formula  space group  method  magnetic moment per atom [μ_B/atom]
As2KNi2  I4/mmm, #139  DFT (r2SCAN)  0.00
Mg3Ir  P63cm  DFT (r2SCAN)  0.00